First-principles data

compound  symmetry  system  theory  result
ZnTa2O6  P42/mnm  (110) surface  r²SCAN  electron affinity χ from a semilocal functional 4.18 eV; ionization potential (semilocal DFT) 7.63 eV
LiTiPtAl  F-43m, No. 216  -  r2SCAN+rVV10  average volume per atom 14.2 A^3/atom
TaNiAl (100) surface  Amm2, No. 38  -  r²SCAN  meta-GGA (r2SCAN) adsorption energy for *F -2.048 eV
BaSe2S  P-421m, No. 113  -  the study of doping limits (r2SCAN+rVV10, against HSE06's band edges)  VBM-referenced Fermi energy at the hole-doping limit -0.10 eV